{"compound": "monoclinic NbO₄Tb", "space_group": "C2/c", "method": "hybrid DFT (HSE06)", "calculated VBM–CBM gap [eV]": 3.8}
{"compound": "La4PdPtN4", "space_group": "Cmmm", "method": "DFT (r2SCAN)", "bulk modulus B0 [GPa]": 122}
{"compound": "tetragonal As₂Pd₄Sc", "space_group": "P4₂/mnm", "system": "Pb_{As} defect, 1-in-8 replacement", "method": "DFT-PBEsol", "electronic DOS in a window of about ±0.4 eV centered on the Fermi energy [states/eV per atom]": 0.576}
{"compound": "monoclinic Mo₂Pd₆Pt", "space_group": "C2/m", "method": "DFT-PBEsol", "ΔHf [eV/atom]": -0.1}
{"compound": "BaZn3P3", "space_group": "Pm-3n", "system": "neutral P vacancy, 28-atom cell", "method": "hybrid DFT (HSE06)", "electronic DOS in a window of about ±0.4 eV centered on the Fermi energy [states/eV per atom]": 0.189}
{"compound": "CaCl2-type O₂Pt (001)", "system": "7.9-Å-thick slab", "method": "DFT (r2SCAN)", "electron work function [eV]": 5.8}
{"compound": "rhombohedral Al₆PdSr₂Zn", "space_group": "R3̄", "system": "Pb_{Al} defect, 1-in-24 replacement", "method": "DFT (r2SCAN)", "electronic DOS in a window of about ±0.4 eV centered on the Fermi energy [states/eV per atom]": 0.284}
{"compound": "monoclinic AgAl (001)", "space_group": "P2₁/m", "system": "13.3-Å-thick slab", "method": "DFT-PBEsol", "surface energy γ [J/m^2]": 1.1}